First-principles data

Within r2SCAN+rVV10, AsGeSbTe₅ (Pnma, No. 62) is found to have a surface energy weighted by Wulff facet area fractions of 0.26 J/m², a dominant facet family's share of the equilibrium crystal shape (ECS) area of 25 %, a Wulff shape flatness of 1.1, a crystal elongation from the Wulff construction of 1.22, a Wulff shape sphericity Ψ of 0.92 and a ΔEf (5 nm particle) of 0.081 eV per atom.

orthorhombic-I HfO₂ was studied in r2SCAN, where its surface energy weighted by Wulff facet area fractions equals 1.40 J/m², its Wulff shape flatness equals 1.01, its crystal elongation from the Wulff construction equals 1.01, its Wulff shape sphericity Ψ equals 0.87 and its ΔEf (5 nm particle) equals -3.654 eV per atom.

P₃Pb (R3̄m, No. 166) was studied in r2SCAN+rVV10, where its surface energy weighted by Wulff facet area fractions equals 0.44 J/m², its dominant facet family's share of the equilibrium crystal shape (ECS) area equals 64 %, its Wulff shape flatness equals 1.37, its crystal elongation from the Wulff construction equals 1, its Wulff shape sphericity Ψ equals 0.87 and its ΔEf (5 nm particle) equals 0.091 eV per atom.

Within r2SCAN, BaSr9Be4Ti2N12 (P4/nmm) is found to have a surface energy weighted by Wulff facet area fractions of 0.61 J/m², a dominant facet family's share of the equilibrium crystal shape (ECS) area of 51 %, a Wulff shape flatness of 2.19, a crystal elongation from the Wulff construction of 1, a Wulff shape sphericity Ψ of 0.77 and a ΔEf (5 nm particle) of -1.046 eV per atom.

Within r2SCAN, hexagonal Dy₂O₃ is found to have a surface energy weighted by Wulff facet area fractions of 1.10 J/m², a dominant facet family's share of the equilibrium crystal shape (ECS) area of 62 %, a Wulff shape flatness of 1.16, a crystal elongation from the Wulff construction of 1, a Wulff shape sphericity Ψ of 0.90 and a ΔEf (5 nm particle) of -3.743 eV per atom.

Within r2SCAN+rVV10, Nb₂O₇Sr₂ (P4₁2₁2, No. 92) (remark: with most of the surface rearranged) is found to have a surface energy weighted by Wulff facet area fractions of 1.18 J/m², a dominant facet family's share of the equilibrium crystal shape (ECS) area of 42 %, a Wulff shape flatness of 1.06, a crystal elongation from the Wulff construction of 1, a Wulff shape sphericity Ψ of 0.94 and a ΔEf (5 nm particle) of -3.050 eV per atom.

C₇Pb₃Zr₈ (P3̄m1, No. 164) was studied in r2SCAN, where its surface energy weighted by Wulff facet area fractions equals 0.72 J/m², its dominant facet family's share of the equilibrium crystal shape (ECS) area equals 76 %, its Wulff shape flatness equals 5.93, its crystal elongation from the Wulff construction equals 1 and its ΔEf (5 nm particle) equals -0.664 eV per atom.

B₃HgScZr (P3̄m1, No. 164) was studied in r2SCAN, where its surface energy weighted by Wulff facet area fractions equals 1.32 J/m², its dominant facet family's share of the equilibrium crystal shape (ECS) area equals 56 %, its Wulff shape flatness equals 2.77, its crystal elongation from the Wulff construction equals 1, its Wulff shape sphericity Ψ equals 0.78 and its ΔEf (5 nm particle) equals -0.652 eV per atom.

Within r2SCAN, BeCN₂ (P3̄c1, No. 165) is found to have a surface energy weighted by Wulff facet area fractions of 0.51 J/m², a Wulff shape flatness of 1, a crystal elongation from the Wulff construction of 4.39, a Wulff shape sphericity Ψ of 0.74 and a ΔEf (5 nm particle) of -0.517 eV per atom.

Within r2SCAN, ordered Nd₂Te₀.₅Se₂.₅ (I4̄, No. 82) is found to have a surface energy weighted by Wulff facet area fractions of 0.61 J/m², a Wulff shape flatness of 1.12, a crystal elongation from the Wulff construction of 1, a Wulff shape sphericity Ψ of 0.95 and a ΔEf (5 nm particle) of -1.974 eV per atom.

La5Ge4 (Pnma) was studied in r2SCAN, where its surface energy weighted by Wulff facet area fractions equals 0.94 J/m², its Wulff shape flatness equals 1.06, its crystal elongation from the Wulff construction equals 1, its Wulff shape sphericity Ψ equals 0.96 and its ΔEf (5 nm particle) equals -0.742 eV per atom.

CsTa4Ni20Cu4Te4 (P4/mmm) was studied in r2SCAN+rVV10, where its surface energy weighted by Wulff facet area fractions equals 0.68 J/m², its dominant facet family's share of the equilibrium crystal shape (ECS) area equals 74 %, its Wulff shape flatness equals 5.16, its crystal elongation from the Wulff construction equals 1, its Wulff shape sphericity Ψ equals 0.60 and its ΔEf (5 nm particle) equals -0.135 eV per atom.

Within r2SCAN, PbVW₁₂ (I4/mmm, No. 139) is found to have a surface energy weighted by Wulff facet area fractions of 0.62 J/m², a dominant facet family's share of the equilibrium crystal shape (ECS) area of 86 %, a Wulff shape flatness of 11.93, a crystal elongation from the Wulff construction of 1 and a Wulff shape sphericity Ψ of 0.40.

Ba₃O₆Y₂ (R3̄c, No. 167) was studied in r2SCAN, where its surface energy weighted by Wulff facet area fractions equals 0.84 J/m², its dominant facet family's share of the equilibrium crystal shape (ECS) area equals 52 %, its Wulff shape flatness equals 1, its crystal elongation from the Wulff construction equals 1.36, its Wulff shape sphericity Ψ equals 0.92 and its ΔEf (5 nm particle) equals -3.139 eV per atom.

BeKRbSe₄Si (F222, No. 22) was studied in r2SCAN+rVV10, where its surface energy weighted by Wulff facet area fractions equals 0.28 J/m², its dominant facet family's share of the equilibrium crystal shape (ECS) area equals 41 %, its Wulff shape flatness equals 1.02, its crystal elongation from the Wulff construction equals 2.69, its Wulff shape sphericity Ψ equals 0.82 and its ΔEf (5 nm particle) equals -1.017 eV per atom.

Within r2SCAN, BrLa₄Ni₁₃ (R3̄m, No. 166) is found to have a surface energy weighted by Wulff facet area fractions of 0.54 J/m², a dominant facet family's share of the equilibrium crystal shape (ECS) area of 72 %, a Wulff shape flatness of 5, a crystal elongation from the Wulff construction of 1, a Wulff shape sphericity Ψ of 0.62 and a ΔEf (5 nm particle) of -0.242 eV per atom.

Within r2SCAN+rVV10, Na7C18(BH4)3 (P3m1) is found to have a surface energy weighted by Wulff facet area fractions of 0.55 J/m², a dominant facet family's share of the equilibrium crystal shape (ECS) area of 75 %, a Wulff shape flatness of 6.23, a crystal elongation from the Wulff construction of 1, a Wulff shape sphericity Ψ of 0.56 and a ΔEf (5 nm particle) of -0.093 eV per atom.

Within PBEsol, SnB3O6 (Pa-3) (remark: with most of the surface rearranged) is found to have a surface energy weighted by Wulff facet area fractions of 0.25 J/m², a dominant facet family's share of the equilibrium crystal shape (ECS) area of 100 %, a Wulff shape flatness of 1, a crystal elongation from the Wulff construction of 1, a Wulff shape sphericity Ψ of 0.85 and a ΔEf (5 nm particle) of -2.101 eV per atom.

Within r2SCAN, BaCs₂Ga₄O₃₂Sb₈Zn₄ (P4̄, No. 81) (remark: with most of the surface rearranged) is found to have a surface energy weighted by Wulff facet area fractions of 0.48 J/m², a dominant facet family's share of the equilibrium crystal shape (ECS) area of 86 %, a Wulff shape flatness of 1, a crystal elongation from the Wulff construction of 3.28, a Wulff shape sphericity Ψ of 0.71 and a ΔEf (5 nm particle) of -1.721 eV per atom.

Ru₃Si₃Y₂ (P4/nmm, No. 129) was studied in r2SCAN, where its surface energy weighted by Wulff facet area fractions equals 1.42 J/m², its dominant facet family's share of the equilibrium crystal shape (ECS) area equals 51 %, its Wulff shape flatness equals 2.46, its crystal elongation from the Wulff construction equals 1, its Wulff shape sphericity Ψ equals 0.81 and its ΔEf (5 nm particle) equals -0.707 eV per atom.

CdCu₃F₁₂Tl₄ (Im3̄, No. 204) was studied in r2SCAN, where its surface energy weighted by Wulff facet area fractions equals 0.41 J/m², its dominant facet family's share of the equilibrium crystal shape (ECS) area equals 55 %, its Wulff shape flatness equals 1, its crystal elongation from the Wulff construction equals 1, its Wulff shape sphericity Ψ equals 0.92 and its ΔEf (5 nm particle) equals -1.946 eV per atom.

TeV₇ (Im3̄m, No. 229) was studied in r2SCAN (remark: with most of the surface rearranged), where its surface energy weighted by Wulff facet area fractions equals 1.28 J/m², its dominant facet family's share of the equilibrium crystal shape (ECS) area equals 100 %, its Wulff shape flatness equals 1, its crystal elongation from the Wulff construction equals 1, its Wulff shape sphericity Ψ equals 0.90 and its ΔEf (5 nm particle) equals 0.130 eV per atom.

Within r2SCAN, LaNbO₆Ti (P2₁2₁2₁, No. 19) is found to have a surface energy weighted by Wulff facet area fractions of 1.03 J/m², a dominant facet family's share of the equilibrium crystal shape (ECS) area of 49 %, a Wulff shape flatness of 1.01, a crystal elongation from the Wulff construction of 1.02, a Wulff shape sphericity Ψ of 0.88 and a ΔEf (5 nm particle) of -3.280 eV per atom.

Within r2SCAN+rVV10, Bi₂CsOTi₂ (P4/mmm, No. 123) is found to have a surface energy weighted by Wulff facet area fractions of 0.63 J/m², a dominant facet family's share of the equilibrium crystal shape (ECS) area of 40 %, a Wulff shape flatness of 1.84, a crystal elongation from the Wulff construction of 1, a Wulff shape sphericity Ψ of 0.87 and a ΔEf (5 nm particle) of -1.128 eV per atom.